- FrRb2Sb [Fm-3m]: r²SCAN+rVV10 heat of formation -0.54 eV per atom
- PdPt8In2 [Immm]: r2SCAN meta-GGA R at λ = 450 nm 61 %, R at λ = 550 nm 66 %, R at λ = 633 nm 68 %, R at λ = 650 nm 68 %
- Ca2FeNb2O8 [C2/c]: r²SCAN+U energy above hull (E_hull) 89 meV atom⁻¹, ρ 4.63 g/cc
- TlMnRuO6 [P312]: r2SCAN meta-GGA number of electrons in occupied 6s states per Tl atom 0.8, occupied Tl 6s band center relative to the valence band maximum -5.83 eV, number of electrons in occupied 6p states per Tl atom 0.6, occupied Tl 6p band center relative to the valence band maximum -4.16 eV, number of electrons in occupied 3d states per Mn atom 4.8, occupied Mn 3d band center relative to the valence band maximum -3.47 eV
- Y3Ag2Zn7 [R-3m]: r2SCAN meta-GGA ε_2^inter(3 eV) 9.5, ε_2^inter(5 eV) 8.6
- TiV8W3 [P3m1]: r2SCAN meta-GGA CIELAB lightness L* 82, CIELAB red-green coordinate a* 1, CIELAB yellow-blue coordinate b* 0.00, chroma C* 1
- Ni5GaTe2 [I4/mmm]: r²SCAN+rVV10 nearest-neighbour bond length d(Ni–Ga) 2.47 Å, first-neighbor distance r(Ni–Ni) 2.47 Å, nearest-neighbour bond length d(Ni–Te) 2.48 Å
- SrNi2Ge2 [P4/nmm]: r2SCAN meta-GGA number of electrons in occupied 3d states per Ni atom 8.9, DOS-weighted average of E − E_F over occupied Ni 3d states -1.92 eV, number of electrons in occupied 4s states per Ge atom 1.6, DOS-weighted average of E − E_F over occupied Ge 4s states -8.76 eV, number of electrons in occupied 4p states per Ge atom 3.2, DOS-weighted average of E − E_F over occupied Ge 4p states -3.04 eV
- Sc4OsCu2Ga [R-3m]: r2SCAN meta-GGA CIELAB lightness L* 71, CIELAB red-green coordinate a* -3, CIELAB yellow-blue coordinate b* -4, chroma C* 5
- V4SnC2S [P-6m2]: r2SCAN meta-GGA V/N 12.4 Å3/atom
- HfVO4 [I4_1md]: r²SCAN+U unsigned on-site spin magnetic moment (V, w/ SOC) 0.83 μ_B, spin contribution to the total magnetic moment with SOC 1.00 μB per formula unit
- KCaRhCl6 [P-31c]: r²SCAN+rVV10 mean K Bader volume 21.3 Å^3, mean Ca Bader volume 13.2 Å^3, mean Rh Bader volume 13.3 Å^3, mean Cl Bader volume 32.5 Å^3
- La7Pt2In2 [Imm2]: r2SCAN meta-GGA average La Bader charge 1.06 e, average Pt Bader charge -2.14 e, average In Bader charge -1.56 e
- La3V2N6 [I4/mmm]: r2SCAN meta-GGA mean La Bader volume 18.4 Å^3, mean V Bader volume 8.1 Å^3, mean N Bader volume 13.4 Å^3
- γ-zirconium phosphate (Zr(H2PO4)(PO4)·2H2O): r²SCAN+rVV10 m_e* 5.40 m_e
- Na2CuMnI6 [R3]: r²SCAN+U+rVV10 theoretical insulating-spin bandgap 3.36 eV